{"compound": "zinc-blende GaP", "space_group": "F4̄3m, #216", "system": "Ga-site Cu (Cu_{Ga}), ground-state structure at each charge state q", "method": "hybrid DFT (HSE06)", "remark": "not checked against measurements", "defect level E(-1/-2) − E_v, hydrostatic strain with ΔV/V₀ = -1.5% [eV]": 0.808, "defect level E(-1/-2) − E_v, hydrostatic strain with ΔV/V₀ = +1.5% [eV]": 0.804, "ε(-1/-2) − E_VBM at -2% (001) biaxial strain, lowest-energy orientation [eV]": 0.798, "ε(-1/-2) − E_VBM at +2% (001) biaxial strain, lowest-energy orientation [eV]": 0.784, "defect level E(-1/-2) − E_v in the most stable orientation, uniaxially stressed along [110] to -1% strain [eV]": 0.789, "defect level E(-1/-2) − E_v in the most stable orientation, uniaxially stressed along [110] to +1% strain [eV]": 0.802}
{"compound": "zinc-blende SiGe", "space_group": "F-43m", "system": "Ta on Si's site, an ordered alloy, in its lowest form at each charge", "method": "hybrid DFT (HSE06)", "remark": "not checked against measurements", "defect level E(0/-1) − E_v, hydrostatic strain with ΔV/V₀ = -1.5% [eV]": 0.630, "defect level E(0/-1) − E_v, hydrostatic strain with ΔV/V₀ = +1.5% [eV]": 0.624, "ε(0/-1) − E_VBM at -2% (001) biaxial strain, lowest-energy orientation [eV]": 0.604, "ε(0/-1) − E_VBM at +2% (001) biaxial strain, lowest-energy orientation [eV]": 0.499, "defect level E(0/-1) − E_v in the most stable orientation, uniaxially stressed along [110] to -1% strain [eV]": 0.576, "defect level E(0/-1) − E_v in the most stable orientation, uniaxially stressed along [110] to +1% strain [eV]": 0.594}
{"compound": "sapphire (Al₂O₃)", "system": "Al-site Ni (Ni_{Al}), ground-state structure at each charge state q", "method": "hybrid DFT (HSE06)", "remark": "the supercell may bias an open shell's anisotropy; not checked against measurements", "defect level E(+1/0) − E_v, hydrostatic strain with ΔV/V₀ = -1.5% [eV]": 1.528, "defect level E(+1/0) − E_v, hydrostatic strain with ΔV/V₀ = +1.5% [eV]": 1.455, "CTL (+1/0) referenced to the valence band edge, -2% in-plane biaxial strain on (001) [eV]": 1.514, "CTL (+1/0) referenced to the valence band edge, +2% in-plane biaxial strain on (001) [eV]": 1.260, "defect level E(+1/0) − E_v in the most stable orientation, uniaxially stressed along [100] to -1% strain [eV]": 1.467, "defect level E(+1/0) − E_v in the most stable orientation, uniaxially stressed along [100] to +1% strain [eV]": 1.419}
{"compound": "low quartz (SiO₂)", "system": "Si-site Hg (Hg_{Si}), ground-state structure at each charge state q", "method": "hybrid DFT (HSE06)", "remark": "a doubtful state; the supercell may bias an open shell's anisotropy; depends on the cell's size; not checked against measurements", "defect level E(0/-1) − E_v, hydrostatic strain with ΔV/V₀ = -1.5% [eV]": 3.126, "defect level E(0/-1) − E_v, hydrostatic strain with ΔV/V₀ = +1.5% [eV]": 3.244, "CTL (0/-1) referenced to the valence band edge, -2% in-plane biaxial strain on (001) [eV]": 2.983, "defect level E(0/-1) − E_v in the most stable orientation, uniaxially stressed along [100] to -1% strain [eV]": 3.181, "defect level E(0/-1) − E_v in the most stable orientation, uniaxially stressed along [100] to +1% strain [eV]": 3.251}
{"compound": "β-Si₃N₄", "space_group": "P6₃/m, #176", "system": "Si-site B neighboring Si-site B (B_{Si}–B_{Si}), ground-state structure at each charge state q", "method": "hybrid DFT (HSE06)", "remark": "the pair may not be bound; the supercell may bias an open shell's anisotropy; its two charges lie on unlike sites or axes; not checked against measurements", "defect level E(-1/-2) − E_v, hydrostatic strain with ΔV/V₀ = -1.5% [eV]": 1.901, "defect level E(-1/-2) − E_v, hydrostatic strain with ΔV/V₀ = +1.5% [eV]": 1.912, "CTL (-1/-2) referenced to the valence band edge, -2% in-plane biaxial strain on (001) [eV]": 1.792, "CTL (-1/-2) referenced to the valence band edge, +2% in-plane biaxial strain on (001) [eV]": 2.043, "defect level E(-1/-2) − E_v in the most stable orientation, uniaxially stressed along [100] to -1% strain [eV]": 1.889, "defect level E(-1/-2) − E_v in the most stable orientation, uniaxially stressed along [100] to +1% strain [eV]": 1.924}
{"compound": "cubic Y₂O₃", "space_group": "Ia3̄, #206", "system": "O-site F neighboring a H interstitial defect (F_{O}–Hᵢ), ground-state structure at each charge state q", "method": "hybrid DFT (HSE06)", "remark": "the supercell may bias an open shell's anisotropy; not checked against measurements", "defect level E(0/-1) − E_v, hydrostatic strain with ΔV/V₀ = -1.5% [eV]": 5.406, "defect level E(0/-1) − E_v, hydrostatic strain with ΔV/V₀ = +1.5% [eV]": 5.345, "ε(0/-1) − E_VBM at -2% (001) biaxial strain, lowest-energy orientation [eV]": 5.387, "ε(0/-1) − E_VBM at +2% (001) biaxial strain, lowest-energy orientation [eV]": 5.273, "defect level E(0/-1) − E_v in the most stable orientation, uniaxially stressed along [110] to -1% strain [eV]": 5.361, "defect level E(0/-1) − E_v in the most stable orientation, uniaxially stressed along [110] to +1% strain [eV]": 5.355}
{"compound": "hexagonal La2O3", "space_group": "P-3m1", "system": "Al on La's site, in its lowest form at each charge", "method": "hybrid DFT (HSE06)", "remark": "the supercell may bias an open shell's anisotropy; unreliable, as a carrier is only weakly bound; not checked against measurements", "defect level E(0/-1) − E_v, hydrostatic strain with ΔV/V₀ = -1.5% [eV]": 4.857, "defect level E(0/-1) − E_v, hydrostatic strain with ΔV/V₀ = +1.5% [eV]": 4.815, "CTL (0/-1) referenced to the valence band edge, -2% in-plane biaxial strain on (001) [eV]": 4.920, "CTL (0/-1) referenced to the valence band edge, +2% in-plane biaxial strain on (001) [eV]": 4.662, "defect level E(0/-1) − E_v in the most stable orientation, uniaxially stressed along [100] to -1% strain [eV]": 4.808, "defect level E(0/-1) − E_v in the most stable orientation, uniaxially stressed along [100] to +1% strain [eV]": 4.802}
{"compound": "hexagonal GaN", "system": "Ga-site Al neighboring a F interstitial defect (Al_{Ga}–Fᵢ), ground-state structure at each charge state q", "method": "hybrid DFT (HSE06)", "remark": "not checked against measurements", "defect level E(+1/-1) − E_v, hydrostatic strain with ΔV/V₀ = -1.5% [eV]": 0.688, "defect level E(+1/-1) − E_v, hydrostatic strain with ΔV/V₀ = +1.5% [eV]": 0.743, "CTL (+1/-1) referenced to the valence band edge, -2% in-plane biaxial strain on (001) [eV]": 0.720, "CTL (+1/-1) referenced to the valence band edge, +2% in-plane biaxial strain on (001) [eV]": 0.582, "defect level E(+1/-1) − E_v in the most stable orientation, uniaxially stressed along [100] to -1% strain [eV]": 0.682, "defect level E(+1/-1) − E_v in the most stable orientation, uniaxially stressed along [100] to +1% strain [eV]": 0.678}
{"compound": "B1 MgO", "system": "O vacancy neighboring the O vacancy (V_{O}–V_{O}), ground-state structure at each charge state q", "method": "hybrid DFT (HSE06)", "remark": "the supercell may bias an open shell's anisotropy; not checked against measurements", "defect level E(+1/0) − E_v, hydrostatic strain with ΔV/V₀ = -1.5% [eV]": 4.028, "defect level E(+1/0) − E_v, hydrostatic strain with ΔV/V₀ = +1.5% [eV]": 4.039, "ε(+1/0) − E_VBM at -2% (001) biaxial strain, lowest-energy orientation [eV]": 3.985, "ε(+1/0) − E_VBM at +2% (001) biaxial strain, lowest-energy orientation [eV]": 4.016, "defect level E(+1/0) − E_v in the most stable orientation, uniaxially stressed along [110] to -1% strain [eV]": 4.009, "defect level E(+1/0) − E_v in the most stable orientation, uniaxially stressed along [110] to +1% strain [eV]": 3.992}
{"compound": "monoclinic HfO₂", "space_group": "P2₁/c, #14", "system": "Hf-site Cu (Cu_{Hf}), ground-state structure at each charge state q", "method": "hybrid DFT (HSE06)", "remark": "the supercell may bias an open shell's anisotropy; not checked against measurements", "defect level E(-2/-3) − E_v, hydrostatic strain with ΔV/V₀ = -1.5% [eV]": 4.447, "defect level E(-2/-3) − E_v, hydrostatic strain with ΔV/V₀ = +1.5% [eV]": 4.222, "CTL (-2/-3) referenced to the valence band edge, -2% in-plane biaxial strain on (001) [eV]": 4.532, "CTL (-2/-3) referenced to the valence band edge, +2% in-plane biaxial strain on (001) [eV]": 4.104, "ε(-2/-3) − E_VBM under [100] uniaxial stress at -1% strain [eV]": 4.414, "ε(-2/-3) − E_VBM under [100] uniaxial stress at +1% strain [eV]": 4.242}
{"compound": "Si2N2O", "space_group": "Cmc21", "system": "Ni on Si's site, in its lowest form at each charge", "method": "hybrid DFT (HSE06)", "remark": "the supercell may bias an open shell's anisotropy; not checked against measurements", "defect level E(-1/-2) − E_v, hydrostatic strain with ΔV/V₀ = -1.5% [eV]": 3.429, "defect level E(-1/-2) − E_v, hydrostatic strain with ΔV/V₀ = +1.5% [eV]": 3.297, "CTL (-1/-2) referenced to the valence band edge, -2% in-plane biaxial strain on (001) [eV]": 3.531, "CTL (-1/-2) referenced to the valence band edge, +2% in-plane biaxial strain on (001) [eV]": 3.204, "ε(-1/-2) − E_VBM under [100] uniaxial stress at -1% strain [eV]": 3.401, "ε(-1/-2) − E_VBM under [100] uniaxial stress at +1% strain [eV]": 3.313}
{"compound": "monoclinic ZrO₂", "space_group": "P2₁/c, #14", "system": "Zr-site Au (Au_{Zr}), ground-state structure at each charge state q", "method": "hybrid DFT (HSE06)", "remark": "the supercell may bias an open shell's anisotropy; not checked against measurements", "defect level E(+2/+1) − E_v, hydrostatic strain with ΔV/V₀ = -1.5% [eV]": 0.346, "defect level E(+2/+1) − E_v, hydrostatic strain with ΔV/V₀ = +1.5% [eV]": 0.383, "CTL (+2/+1) referenced to the valence band edge, -2% in-plane biaxial strain on (001) [eV]": 0.372, "CTL (+2/+1) referenced to the valence band edge, +2% in-plane biaxial strain on (001) [eV]": 0.413, "ε(+2/+1) − E_VBM under [100] uniaxial stress at -1% strain [eV]": 0.390, "ε(+2/+1) − E_VBM under [100] uniaxial stress at +1% strain [eV]": 0.318}
{"compound": "diamond-cubic Ge", "space_group": "Fd-3m", "system": "interstitial H, in its lowest form at each charge", "method": "hybrid DFT (HSE06)", "defect level E(+1/-1) − E_v, hydrostatic strain with ΔV/V₀ = -1.5% [eV]": 0.422, "defect level E(+1/-1) − E_v, hydrostatic strain with ΔV/V₀ = +1.5% [eV]": 0.477, "ε(+1/-1) − E_VBM at -2% (001) biaxial strain, lowest-energy orientation [eV]": 0.297, "ε(+1/-1) − E_VBM at +2% (001) biaxial strain, lowest-energy orientation [eV]": 0.315, "defect level E(+1/-1) − E_v in the most stable orientation, uniaxially stressed along [110] to -1% strain [eV]": 0.377, "defect level E(+1/-1) − E_v in the most stable orientation, uniaxially stressed along [110] to +1% strain [eV]": 0.425}
{"compound": "diamond cubic Si", "system": "Ru interstitial defect (Ruᵢ), ground-state structure at each charge state q", "method": "hybrid DFT (HSE06)", "remark": "the spin is unsure", "defect level E(+1/0) − E_v, hydrostatic strain with ΔV/V₀ = -1.5% [eV]": 0.118, "defect level E(+1/0) − E_v, hydrostatic strain with ΔV/V₀ = +1.5% [eV]": 0.115, "ε(+1/0) − E_VBM at -2% (001) biaxial strain, lowest-energy orientation [eV]": 0.107, "ε(+1/0) − E_VBM at +2% (001) biaxial strain, lowest-energy orientation [eV]": 0.006, "defect level E(+1/0) − E_v in the most stable orientation, uniaxially stressed along [110] to -1% strain [eV]": 0.064, "defect level E(+1/0) − E_v in the most stable orientation, uniaxially stressed along [110] to +1% strain [eV]": 0.090}
{"compound": "wurtzite BeO", "system": "Be vacancy neighboring the O vacancy (V_{Be}–V_{O}), ground-state structure at each charge state q", "method": "hybrid DFT (HSE06)", "remark": "not checked against measurements", "defect level E(0/-1) − E_v, hydrostatic strain with ΔV/V₀ = -1.5% [eV]": 5.437, "defect level E(0/-1) − E_v, hydrostatic strain with ΔV/V₀ = +1.5% [eV]": 5.536, "CTL (0/-1) referenced to the valence band edge, -2% in-plane biaxial strain on (001) [eV]": 5.364, "CTL (0/-1) referenced to the valence band edge, +2% in-plane biaxial strain on (001) [eV]": 5.506, "defect level E(0/-1) − E_v in the most stable orientation, uniaxially stressed along [100] to -1% strain [eV]": 5.482, "defect level E(0/-1) − E_v in the most stable orientation, uniaxially stressed along [100] to +1% strain [eV]": 5.511}
{"compound": "C", "space_group": "Fd-3m", "system": "Y on C's site, in its lowest form at each charge", "method": "hybrid DFT (HSE06)", "remark": "the spin is unsure", "defect level E(+1/0) − E_v, hydrostatic strain with ΔV/V₀ = -1.5% [eV]": 1.166, "defect level E(+1/0) − E_v, hydrostatic strain with ΔV/V₀ = +1.5% [eV]": 1.149, "ε(+1/0) − E_VBM at -2% (001) biaxial strain, lowest-energy orientation [eV]": 1.044, "ε(+1/0) − E_VBM at +2% (001) biaxial strain, lowest-energy orientation [eV]": 0.875, "defect level E(+1/0) − E_v in the most stable orientation, uniaxially stressed along [110] to -1% strain [eV]": 1.109, "defect level E(+1/0) − E_v in the most stable orientation, uniaxially stressed along [110] to +1% strain [eV]": 1.086}